Computed values

| crystal | system | theory | remark | nuclear quadrupole interaction constant C_Q(¹¹⁵In) [MHz] |
|---|---|---|---|---|
| a-InGaZnO<sub>4</sub> obtained at a quenching rate of 270 K ps⁻¹ | In atom (bonded to 4 O; to 5 O without the defect; 2.53 Å from the defect) at an O vacancy (charge +2; the missing O was bonded to 2 In and 2 Zn; nearest metals Zn at 1.6 Å, Zn at 1.9 Å, In at 2.5 Å, In at 2.6 Å and Ga at 3.0 Å) | HSE06 on r2SCAN geometries | such values missed their lab check, which had only other elements; a learned potential made the glass; includes a lasting rearrangement of the glass | 249 |